the reaction ScCp2* + AlH(CH3)2Cl* → ScHCp2* + Al(CH3)2Cl* on Al/Sc-terminated Al3Sc(111)
functional: rev-vdW-DF2
remark: this method missed its lab check; the saddle is only one stage's, and another may be higher; DFT didn't follow the whole path
activation barrier from the separately adsorbed reactants: 0.86 eV

In-Ga-Zn oxide (amorphous, 5:1:3 metal atomic ratio), O atom (neighbours Ga at 1.86 Å (which has 4 O), Zn at 1.96 Å (4 O), In at 2.22 Å (6 O), In at 2.41 Å (6 O)), pristine, quenched model 4, 1 eV broadening, energies calibrated against the measured ZnO peak
functional: LAK with a full core hole on r2SCAN geometries
remark: not checked against measurements; a learned potential made the glass
peak cross-section of the O K-edge absorption (1st of 2 peaks): 1.05 Mb
peak cross-section of the O K-edge absorption (2nd of 2 peaks): 1.03 Mb

HF2⁻-induced splitting of Zr(OH)2F-OZr(OH)3 (ZrO2 model cluster) at its Zr–O bond under aqueous conditions, with 3 extra explicit water molecules and 1 M etchant, route where the new group first attaches to the metal
functional: ωB97M-V/SMD//B3LYP-D4
remark: this method missed its lab check; includes the metal's uptake of water; the metal may hold too few waters; forms with a further bridge, which can be much lower, were left out
Gibbs energy of the product complex relative to the separated reactants (25 °C): -145.5 kJ/mol

Ru(0001)-(2×2) with 0.25 ML of O in hcp sites, C atom (bonded to 4 C) of intact adsorbed tBuCOOH, adsorption density 0.99 nm⁻²
functional: PBEsol ΔSCF on r2SCAN+rVV10 geometries
remark: its lab check passed, but had no case like this; the hole is probably overscreened in this small cell
core-level C 1s binding energy (from the Fermi level, calibrated to one measured line): 285.63 eV

monatomic S adsorbed on bare (100)-oriented germanium with p(2×2) dimer buckling, 0.78/nm² coverage
functional: rev-vdW-DF2//r2SCAN+rVV10
remark: the same calculation in r2SCAN+rVV10 missed its lab check
adsorption energy (negative if bound): -3.90 eV

single water molecule incorporated molecularly or as two hydroxyl groups in amorphous indium gallium zinc oxide (In:Ga:Zn = 3:1:1), at a site beside a void where it rests at charge 0 as two hydroxyls, with O bonded to In at 2.20 Å, In at 2.21 Å, In at 2.42 Å, and O bonded to Ga at 1.88 Å, In at 2.16 Å, Fermi level at the conduction band minimum, against water vapour
functional: HSE06 (relaxed in HSE06)
remark: a learned potential made the glass; not checked against measurements, and a related check on crystals missed; without dispersion; one site in one model
formation energy (charge 0): -1.02 eV

c-silicon, carbon–vacancy pair (V_{Si}–C_{Si}), charge -1, Cs symmetry, local vibrational mode: the highest of 2
functional: r²SCAN
isotope shift of the harmonic wavenumber (¹³C in place of ¹²C at the defect's C): -24.8 cm-1

NH2/NH-terminated a-Si3N4 (4.3 NH2 nm⁻², 4.3 NH nm⁻²), etch step (*N)3SiF + HF(g) → (*N)2SiF2 + *NH (HF breaking the Si-N back bond), cleavage of the 1.75 Å bond of the Si initially coordinated by F at 1.61 Å and N at 1.74, 1.74 and 1.75 Å, cell area 1.16 nm²
functional: transition-state theory on rev-vdW-DF2//r2SCAN+rVV10
remark: r2SCAN+rVV10 missed its lab check on barriers; its edge-sharing tetrahedra may be unusually reactive; one patch of a glass that a learned potential made; one site of one small amorphous model; the surface is metastable, as it has a lower form
log10 of the rate of crossing the barrier in s⁻¹ (from the gas at 1 Torr, per free site, 250 °C): -8.4
log10 of the rate of crossing the barrier in s⁻¹ (from the gas at 1 Torr, per free site, 600 °C): -4.1
log10 of the rate constant of crossing the barrier in s⁻¹ (from the adsorbed state, 25 °C): -16.7
log10 of the rate constant of crossing the barrier in s⁻¹ (from the adsorbed state, 250 °C): -4.3
log10 of the rate constant of crossing the barrier in s⁻¹ (from the adsorbed state, 600 °C): 2.2